Simulation summary

| compound | space group | case | functional | remark | result |
|---|---|---|---|---|---|
| (0 0 1) PbVO3Cl surface | Pnma | film thickness 3.6 Å | PET-MAD-S 1.6 (machine-learned potential) | - | surface energy 0.29 J/m^2 |
| Cs2V5O13 | I4mm | neutral vacancy on the oxygen sublattice (v(O)) (site 4 of 4), supercell size: 40 atoms | r²SCAN | - | net spin magnetic moment per cell 2 μ_B; largest single-site spin moment (m_max) 0.634 μ_B |
| Cs2Na2LiBr5 | C2/m | - | GGA-PBEsol | doubtful | reciprocal of the direction-averaged inverse hole effective mass 2.979 m_0 |
| Sc2Cu3Al | P6_3/mmc | - | r²SCAN | - | DOS within ~0.4 eV of EF 0.647 states/eV per atom |
| SrCaAg6 | Pmm2 | - | PET-OMat-S (machine-learned potential) | - | cell volume per atom 23.4 Å3/atom |
| Hf2ZrCo | Cmc2_1 | - | r²SCAN | - | E_f -0.15 eV/atom |
| Co8P8Te5Se3 | P1 | - | WC | doubtful: it includes the strain energy of another functional's geometry | energy of mixing ΔE_mix (reference states: CoPSe and CoPTe, both in space group Pbca) 18.43 meV per atom |
| (1 0 0) MnCu4S5 surface | I-4 | film thickness 8.1 Å | vdW-DF2 | - | net magnetic moment μ 0.10 Bohr magnetons per atom |
| Y2Sc5InN8 | R3m | neutral vacancy on the yttrium sublattice (V(Y)) (site 2 of 2), supercell size: 48 atoms | r2SCAN+rVV10 | doubtful: the moment doesn't fit the electron count, so bands are partly filled on this k-mesh | net spin magnetic moment per cell 1.626 μ_B; largest single-site spin moment (m_max) 0.318 μ_B |
| MgScIr4Ga2 | P4/mmm | neutral gallium-on-magnesium antisite defect (Ga(Mg)), vs. pure elements, 32 atoms/cell | r2SCAN+SOC | - | E_form -0.27 eV |
| Cu2As2O7 | C2/c | chlorine-for-oxygen substitution (Cl(O)) (site 1 of 4), 1 in every 28 substituted | PBEsol+DMFT | not the ground state; doubtful: the run may have ended in a false, metastable or unconverged electronic or spin state | largest local d moment surviving at long times in the paramagnet 0.965 μ_B; largest equal-time local magnetic moment of any d shell 0.993 μ_B |
| TiMo3Se7Te | P1 | neutral Mo-on-Se antisite (site 2 of 7), 24-atom cell | SOGGA11 | doubtful: the cells may differ in a second way, such as a distortion that only some of them made, so their differences needn't come from the stated change | DOS within ~0.4 eV of EF 0.312 states/eV per atom |
| rock-salt ScAs | Fm-3m | (001) surface, 8.1 Å film | LDA | doubtful: it includes the strain energy of another functional's geometry | surface energy 0.92 J/m^2 |
| Pt3Bi4Te2 | P31m | - | HSE | doubtful: it includes the strain energy of another functional's geometry | E_f -0.38 eV/atom |
| CsFeF4 | P4/nmm | radium-for-cesium substitution (Ra(Cs)) (site 2 of 2), 1 in every 4 substituted | SCAN | not the ground state; doubtful: the cell's symmetry or starting geometry may have kept it from a lower structure | calculated maximum bandgap in the neighbourhood of the Fermi energy 1.406 eV; calculated HOMO-LUMO energy gap ΔEHL 0.000 eV |
| W5Ag2 | C2/m | - | PET-OMAD-S (machine-learned potential) | - | K0 229 GPa |
| (0 1 0) Sc2AlNbO7 surface | Cm | film thickness 13.3 Å | vdW-DF3-opt1 | - | ionization energy 6.49 eV |
| Nb4InGaC2 | P-6m2 | - | HSE | - | DOS within ~0.4 eV of EF 0.335 states/eV per atom |
| Au5Ag2In6Sb2 | P1 | germanium-for-indium substitution (Ge(In)) (site 4 of 6), 1 in every 12 substituted | WC | - | DOS within ~0.4 eV of EF 0.327 states/eV per atom |
| In2Ga3Al3Sb8 | P1 | arsenic-for-antimony substitution (As(Sb)) (site 6 of 8), 1 in every 16 substituted | GGA-PBEsol | - | substitution energy E_sub -0.18 eV |
| Cd4HgSeTe4 | I-4 | - | r2SCANh | - | calculated energy gap 1.23 eV |
| Heusler TiCo2Si | - | - | HSE | - | DOS within ~0.2 eV of EF 0.127 states/eV per atom; spin polarization near EF 100 %; largest single-site spin moment (m_max) 1.379 μ_B |
| purple plague (AuAl2) | - | antimony-for-aluminum substitution (Sb(Al)), 1 in every 16 substituted | MS-B86bl | - | substitution energy E_sub 1.10 eV |
| (0 1 0) double perovskite Ca2CoTeO6 surface | - | film thickness 11.2 Å | HSE | - | net magnetic moment μ 0.40 Bohr magnetons per atom |